Calculated properties

MACE-MPA-0 (machine-learned potential) predicts that AgInGeO4 [I-4] has a G_VRH of 16.91 GPa, an E_VRH of 46.16 GPa, a second-order elastic constant C11 of 80.24 GPa, a second-order elastic constant C12 of 47.30 GPa, a second-order elastic constant C13 of 49.66 GPa and a second-order elastic constant C33 of 63.82 GPa. GGA-PBEsol predicts that CsRb2TlCl4 [P2/m] has a G_VRH of 7.80 GPa, an E_VRH of 20.38 GPa, a VRH Poisson's ratio of 0.306, an aggregate compressional wave velocity V_P of 2.712 km/s and a polycrystalline transverse sound velocity of 1.435 km/s. PET-OMAD-S (machine-learned potential) gives TiSi4C5 [I-4m2] a G_VRH of 97.09 GPa, an E_VRH of 250.7 GPa, a second-order elastic constant C11 of 423.1 GPa, a second-order elastic constant C12 of 40.90 GPa, a second-order elastic constant C13 of 134.2 GPa and a second-order elastic constant C33 of 336.7 GPa. PET-OMat-S (machine-learned potential) gives Cd2Sn2PSb3 [C2] a G_VRH of 18.62 GPa, an E_VRH of 48.06 GPa, a VRH Poisson's ratio of 0.290, an aggregate compressional wave velocity V_P of 3.445 km/s, a polycrystalline transverse sound velocity of 1.872 km/s and a Debye temperature from elastic wave velocities of 192.8 K. MACE-MPA-0 (machine-learned potential) predicts that Cs2CaCl2I2 [I4/mmm] has a G_VRH of 6.69 GPa, an E_VRH of 17.28 GPa, a second-order elastic constant C11 of 33.16 GPa, a second-order elastic constant C12 of 9.56 GPa, a second-order elastic constant C13 of 5.51 GPa and a second-order elastic constant C33 of 20.91 GPa. In the lab, CdSnAs2 (I-42d) shows a Young's modulus of 75.3 GPa. GGA-PBEsol predicts that chalcopyrite CdSnAs2 [I-42d] has a G_VRH of 23.85 GPa, an E_VRH of 62.51 GPa, a second-order elastic constant C11 of 75.74 GPa, a second-order elastic constant C12 of 44.86 GPa, a second-order elastic constant C13 of 44.59 GPa and a second-order elastic constant C33 of 74.62 GPa. MACE-MPA-0 (machine-learned potential) gives ZrFe4Pd [F-43m] a G_VRH of 83.92 GPa, an E_VRH of 219.6 GPa, a second-order elastic constant C11 of 290.0 GPa, a second-order elastic constant C12 of 142.0 GPa, a second-order elastic constant C44 of 91.25 GPa and a VRH Poisson's ratio of 0.309. PET-MAD-S 1.6 (machine-learned potential) gives Sc4Bi3Te [Cmmm] a G_VRH of 32.11 GPa, an E_VRH of 81.45 GPa, a VRH Poisson's ratio of 0.268, an aggregate compressional wave velocity V_P of 3.749 km/s, a polycrystalline transverse sound velocity of 2.110 km/s and a Debye temperature from elastic wave velocities of 233.3 K. PET-OMAD-S (machine-learned potential) gives Cu2AuAg6Sn3 [C2/m] a G_VRH of 19.24 GPa, an E_VRH of 54.12 GPa, a maximum zone-centre phonon frequency ω_max of the modelled cell of 170.4 cm^-1, a VRH Poisson's ratio of 0.406, an aggregate compressional wave velocity V_P of 3.387 km/s and a polycrystalline transverse sound velocity of 1.347 km/s. MACE-MPA-0 (machine-learned potential) predicts that PdCuGa2 [P4/mmm] has a G_VRH of 11.42 GPa, an E_VRH of 33.01 GPa, a second-order elastic constant C11 of 125.9 GPa, a second-order elastic constant C12 of 73.94 GPa, a second-order elastic constant C13 of 103.4 GPa and a second-order elastic constant C33 of 117.4 GPa. PET-OMAD-S (machine-learned potential) predicts that Al2Ir [P4/mmm] has a G_VRH of 76.34 GPa, an E_VRH of 195.7 GPa, a maximum zone-centre phonon frequency ω_max of the modelled cell of 463.4 cm^-1, a VRH Poisson's ratio of 0.282, an aggregate compressional wave velocity V_P of 5.578 km/s and a polycrystalline transverse sound velocity of 3.074 km/s. MACE-MPA-0 (machine-learned potential) gives VAu3 [P4/nmm] (remark: doubtful: it relaxed to a cell whose proportions differ from the given one's by over 8%) a G_VRH of 22.47 GPa, an E_VRH of 63.86 GPa, a second-order elastic constant C11 of 139.5 GPa, a second-order elastic constant C12 of 133.4 GPa, a second-order elastic constant C13 of 131.2 GPa and a second-order elastic constant C33 of 143.3 GPa. MACE-MPA-0 (machine-learned potential) gives Y2SnTe4 [C2/m] a G_VRH of 15.64 GPa, an E_VRH of 40.26 GPa, a VRH Poisson's ratio of 0.287, an aggregate compressional wave velocity V_P of 3.139 km/s, a polycrystalline transverse sound velocity of 1.717 km/s and a Debye temperature from elastic wave velocities of 172.5 K. MACE-MPA-0 (machine-learned potential) predicts that SnPb2Si5 [Cm] has a G_VRH of 18.73 GPa, an E_VRH of 50.23 GPa, a maximum zone-centre phonon frequency ω_max of the modelled cell of 384.4 cm^-1, an E_mix (ref. Sn3Si5 and Pb3Si5, both Cm) of -0.131 meV atom⁻¹, a VRH Poisson's ratio of 0.341 and an aggregate compressional wave velocity V_P of 3.843 km/s. Stillinger-Weber (force field) gives Zn2HgSTe2 [Imm2] a G_VRH of 21.80 GPa, an E_VRH of 58.54 GPa, a VRH Poisson's ratio of 0.343, an aggregate compressional wave velocity V_P of 3.795 km/s, a polycrystalline transverse sound velocity of 1.856 km/s and a Debye temperature from elastic wave velocities of 206.7 K. PET-OMat-S (machine-learned potential) gives Bi4SeTe5 [C2/m] a G_VRH of 12.49 GPa, an E_VRH of 30.96 GPa, a VRH Poisson's ratio of 0.239, an aggregate compressional wave velocity V_P of 2.275 km/s, a polycrystalline transverse sound velocity of 1.331 km/s and a Debye temperature from elastic wave velocities of 132.4 K.